Task: estimate the DD-PBE0 on HSE06 geometries result for C on B's site next to C on N's site in h-BN [P63/mmc] (at the measured lattice, charge -1, spin 1/2, about C2v symmetry, nucleus: B with 2 N at 1.46 to 1.47 Å and 1 C at 1.48 Å, 2.51 Å from the atom with the most spin, mean of 2 alike).
Answer: isotropic hyperfine parameter a for ¹¹B 5.96 MHz, ¹¹B anisotropic hyperfine constant b (A∥ = a + 2b) 4.47 MHz, CQ(¹¹B) 3.46 MHz and atomic spin population (Voronoi partitioning) 0.071 electrons